{"formula": "gaseous ScEt2", "case": "name: diethylscandium", "xc": "ωB97M-V//ωB97X-D3(BJ)", "remark": "not checked against measurements", "adiabatic electron affinity [eV]": 0.75}
{"formula": "alpha-quartz SiO2", "sg": "P3221", "case": "As on O's site, charge -1, atom: As with 2 Si at 2.18 to 2.19 Å, part of the defect", "xc": "r²SCAN ΔSCF", "remark": "such values missed their lab check", "core-level As 3d binding-energy shift (relative to As on Si's site at charge +1) [eV]": -9.10, "initial-state part of the As 3d shift (relative to As on Si's site at charge +1) [eV]": -8.94, "final-state (screening) part of the As 3d shift (relative to As on Si's site at charge +1) [eV]": -0.16}
{"formula": "wurtzite AlN with 8.33% Ga and 8.33% Y on the cation sublattice", "case": "no applied stress, one SQS realization with cell contents Al40Ga4Y4N48, uniformly poled (one domain)", "xc": "r²SCAN+rVV10", "remark": "not checked against measurements", "elastic constant C11 [GPa]": 352, "elastic constant C12 [GPa]": 140, "elastic constant C13 [GPa]": 114, "elastic constant C33 [GPa]": 335, "elastic constant C44 [GPa]": 102}
{"formula": "bare ruthenium(0001)", "case": "reaction Ru(dmbd)(CO)3 → C9H9O3Ru* + H* (by C-H scission; Ru(dmbd)(CO)3 = tricarbonyl(2,3-dimethylbutadiene)ruthenium) at a full inhibitor layer of 3-hexyne (bound by hexyne → C6H9* + ½ H2; 3.2 per nm²), less one molecule per cell,, 1.57 nm² supercell", "xc": "r²SCAN+rVV10", "Bader charge of the reacting Ru atom at the transition state [e]": 0.11, "Bader charge of the reacting C atom at the transition state [e]": -0.17, "Bader charge of the reacting H atom at the transition state [e]": -0.07}
{"formula": "amorphous HfO2 film surface with an areal OH density of 6.7/nm²", "case": "RuO4 adsorbed, 1.19 nm² supercell", "xc": "transition-state theory on optB88-vdW//r²SCAN+rVV10", "remark": "not checked against measurements; a structure isn't fully relaxed; one patch of a glass that a learned potential made", "Arrhenius activation energy of molecular desorption (250 °C) [eV]": 0.74, "log10 of the rate constant of molecular desorption in s⁻¹ (150 °C)": 6.9, "log10 of the rate constant of molecular desorption in s⁻¹ (250 °C)": 8.7, "log10 of the rate constant of molecular desorption in s⁻¹ (350 °C)": 9.8, "log10 of the rate constant of molecular desorption in s⁻¹ (450 °C)": 10.6}
{"formula": "clean (110) surface of molybdenum", "case": "N atom (in C10H24MoN3; bonded to 2 C and Mo) of reacted Mo(NtBu)2(NMe2)2 (split into C10H24MoN3 (on Mo) and C2H6N (on Mo)), adsorption density 0.65 nm⁻²", "xc": "PBEsol ΔSCF on r²SCAN+rVV10 geometries", "remark": "its lab check passed, but had no case like this; other products may be lower", "core-level N 1s binding energy (from the Fermi level, calibrated to one measured line) [eV]": 398.16}
{"formula": "the reaction CH3CH2OH* + F* → CH3CH2O* + HF* on Ir(111) precovered with 11.6 F per nm²", "case": "1.03 nm² cell", "xc": "rev-vdW-DF2", "remark": "this method missed its lab check on clean surfaces' barriers; only an estimate, as no saddle converged", "activation barrier from the separately adsorbed reactants [eV]": 0.35, "energy of the transition state less that on the clean surface, both relative to the gas [eV]": -1.06}
{"formula": "InGaZnO4 (amorphous, quench rate = 3 K/ps)", "case": "O atom (of those within 4 Å) whose 1s level changes most at an O vacancy holding two H (charge 0)", "xc": "HSE06 on r²SCAN geometries", "remark": "such values missed their lab check; a learned potential made the glass; some sites include a lasting rearrangement of the glass", "size of the quadrupole coupling C_Q of ¹⁷O (mean over 7 sites) [MHz]": 4.82, "size of the quadrupole coupling C_Q of ¹⁷O (lowest of 7 sites) [MHz]": 2.33, "size of the quadrupole coupling C_Q of ¹⁷O (highest of 7 sites) [MHz]": 6.44, "scatter (1σ) of the size of the quadrupole coupling C_Q of ¹⁷O (over 7 sites) [MHz]": 1.68}